Calculated properties

AuF4 (space group Fdd2), at 300 K
functional: r²SCAN
median free path (heat carriers): 10 nm
median speed (heat carriers): 1.4 km/s
median lifetime (heat carriers): 6.6 ps

Ba3Te2Se (space group P-3m1), hole-type charge carriers
functional: HSE06+SOC
highest power factor over relaxation time (300 K): 4.9 ×10¹⁰ W/(m K² s)
highest power factor over relaxation time (600 K): 13 ×10¹⁰ W/(m K² s)
highest power factor over relaxation time (900 K): 25 ×10¹⁰ W/(m K² s)

NaMg4V3O12 (space group I-42d)
functional: r²SCAN
largest longitudinal e: 0.12 C/m²
largest longitudinal d: 1.0 pC/N
largest shear d: 1.8 pC/N
size of hydrostatic d: 0.0 pC/N
largest longitudinal g: 12.7 mV m/N
largest thickness coupling k2: 0.1 %

ZnInAlSe4 (space group I-4)
functional: r²SCAN and r²SCAN+rVV10
refractive indices for light polarised (across c): 2.523
refractive indices for light polarised (along c): 2.510